Simulation summary

Crystal & Case & Method & Remark & Initial-state O 1s core-level binding energy shift relative to the O average in the defect-free film [eV] & O 1s binding energy shift in the initial-state approximation, relative to the same atom without the defect [eV] \\
\hline
InGaZnO$_4$ in the amorphous phase & O atom (bonded to 1 In, 1 Ga and 1 Zn; 2.69 Å from the defect) at interstitial H (charge +1; as a hydroxyl; nearest metals Ga at 2.6 Å, In at 2.6 Å, Zn at 2.6 Å, Zn at 2.9 Å and Ga at 3.2 Å) & r²SCAN & not checked against measurements; a learned potential made the glass; includes a lasting rearrangement of the glass; without the cell's charged background, about 0.2 eV higher per unit of positive charge; with the core hole its sign may differ & -0.38 & -0.17 \\